First-principles data

At the PBEsol level, Sc4CuAuAg6 in No. 107 shows an electronic density of states near the Fermi level (within about 0.4 eV) of 0.379 states/eV per atom. At the LDA+U level, Ni6SiC2F6 in P-31m shows an electronic density of states near the Fermi level (within about 0.4 eV) of 0.123 states/eV per atom. According to PBEsol, Sr4In3AuN4 in No. 107 (under biaxial strain of -0.75% in the (001) plane) has an electronic density of states near the Fermi level (within about 0.4 eV) of 0.366 states/eV per atom, an energy difference ΔE with respect to the unstrained lattice of 1.014 meV per atom and a mean biaxial stress (tension positive) of -1.049 GPa. At the M11-L level, Mg4TeSeS10 in No. 2 (pressurized to 3 GPa) shows an electronic density of states near the Fermi level (within about 0.4 eV) of 0.227 states/eV per atom. According to r2SCAN+rVV10, Nb2Ti3S2Se8 in No. 156 (with the lattice vectors of Nb2Sn3S2Se8) has an electronic density of states near the Fermi level (within about 0.4 eV) of 0.513 states/eV per atom. At the HSE06 level, TaCoNiGa in No. 131 shows an electronic density of states near the Fermi level (within about 0.4 eV) of 0.215 states/eV per atom, a spin polarization ratio near the Fermi energy of 16.29 % and a highest spin magnetic moment among all atomic sites of 1.625 μ_B. At the PBEsol level, Ag3Mn3VSe8 in No. 166 shows an electronic density of states near the Fermi level (within about 0.4 eV) of 0.483 states/eV per atom, a spin polarization ratio near the Fermi energy of 44.22 %, a G_Hill of 18.79 GPa, a Hill-averaged Young's modulus of 51.55 GPa, an elastic stiffness constant C11 of 102.3 GPa and an elastic stiffness constant C12 of 40.78 GPa. According to r2SCAN+D3(BJ), Mo3TaS7Te in No. 6 has an electronic density of states near the Fermi level (within about 0.4 eV) of 0.289 states/eV per atom. According to HSE06, MnCoNi14 in No. 38 has an electronic density of states near the Fermi level (within about 0.4 eV) of 0.315 states/eV per atom, a spin polarization ratio near the Fermi energy of -26.81 % and a highest spin magnetic moment among all atomic sites of 3.834 μ_B. According to PBEsol, InSbS4 in No. 2 has an electronic density of states near the Fermi level (within about 0.4 eV) of 0.293 states/eV per atom. At the PBEsol level, Co3Pd5 in P2/m (remark: not the ground state) shows an electronic density of states near the Fermi level (within about 0.4 eV) of 1.768 states/eV per atom and a highest spin magnetic moment among all atomic sites of 1.946 μ_B. At the PBEsol+SOC level, Fe8Li3ZnGe4 in I4/mmm shows an electronic density of states near the Fermi level (within about 0.4 eV) of 0.896 states/eV per atom, a highest spin magnetic moment among all atomic sites of 1.815 μ_B and a highest atom-resolved orbital moment m_L in absolute value of 0.044 μ_B.